DFT results

## rhombohedral LiW15 in R-3m, No. 166, far configuration
r2SCAN+SOC results
remark: doubtful: it includes the strain energy of another functional's geometry
pairwise interaction energy ΔE_int (positive = repulsive): 0.107 eV

## Y4IrSi7 in Cmmm, close pair
r²SCAN results
remark: doubtful
pairwise interaction energy ΔE_int (positive = repulsive): 3.040 eV

## Pd6Se7Cl in Pm, far pair
HISS results
remark: doubtful: it includes the strain energy of another functional's geometry
pairwise interaction energy ΔE_int (positive = repulsive): -0.007 eV

## triclinic Sc9NbGe6 in P1, No. 1, middle dopant–dopant configuration
HSE results
remark: doubtful: it includes the strain energy of another functional's geometry
pairwise interaction energy ΔE_int (positive = repulsive): 0.006 eV

## tetragonal Hf13Re2Te10 in I4, No. 79, far configuration
DFT-LDA results
remark: doubtful: it includes the strain energy of another functional's geometry
pairwise interaction energy ΔE_int (positive = repulsive): 1.245 eV

## Li12Cu3Se2Br13 in P1, close pair
r²SCAN results
remark: doubtful: the reference from which the result counts may be unsound
pairwise interaction energy ΔE_int (positive = repulsive): 1.141 eV

## Ta2Mo2SSe6I in Cm, middle pair
r²SCAN results
remark: doubtful: it includes the strain energy of another functional's geometry
pairwise interaction energy ΔE_int (positive = repulsive): 0.149 eV

## ZrV9Mo2Si4 in P1, close pair
HSE results
remark: doubtful: it includes the strain energy of another functional's geometry
pairwise interaction energy ΔE_int (positive = repulsive): -0.435 eV